formula  space group  case  theory  remark  result  expt.
tetragonal NbZr3O8  I4/mmm  -  SevenNet-l3i5 (machine-learned potential)  -  E_f -2.99 eV atom⁻¹  -
orthorhombic FeGe2  Fmmm  -  r2SCAN  doubtful: it includes the strain energy of another functional's geometry  E_f 0.10 eV atom⁻¹  -
tetragonal TaNbO5  I4mm  -  PBEsol  doubtful  hole eff. mass (directional harmonic avg.) 1.459 m_0  -
orthorhombic Li2ScTa  Pmm2  -  PBEsol  -  Fermi velocity averaged over the Fermi surface 3.219 10⁵ m/s  -
Sr2CdWO6  Imm2  -  PBEsol  -  hole eff. mass (directional harmonic avg.) 0.704 m_0; E − E(I4/m) 57.51 meV/atom  -
rhombohedral TiCrCN  R3m  -  PET-OMat-S (machine-learned potential)  not the ground state  average volume per atom 9.4 Å³/atom  -
ZrTiSi2  P21/m  +0.5% biaxial strain in the (100) plane  PBE  -  theoretical band-gap energy 0.00 eV  -
L12 VPt3  -  -  LDA  -  near-Fermi-level density of states (DOS, window half-width ≈ 0.2 eV) 1.081 states/eV per atom; Fermi velocity averaged over the Fermi surface 2.687 10⁵ m/s; spin polarisation near the Fermi level 72.77 %; largest single-site spin moment (m_max) 1.336 μ_B  VPt3 (phase not stated): ordered moment = 1 μB (for V, 1.7 K, atomically ordered)